## aqueous [As(PO4)(OH)2]²⁻, trigonal pyramidal, singlet, ligand bound by 1 phosphoryl O; ligand, in any protonation state: phosphate
B3LYP-D4/C-PCM with no outer waters results
bond length from As to the ligand's phosphoryl O: 1.833 Å
bond length from As to hydroxide: 1.813 Å